First-principles data

1. Ca2MnIr3Ge4 (P-4m2): r2SCAN average Bader volume of Ca 13.2 Å3, average Bader volume of Mn 13.4 Å3, average Bader volume of Ir 24.6 Å3, average Bader volume of Ge 16.9 Å3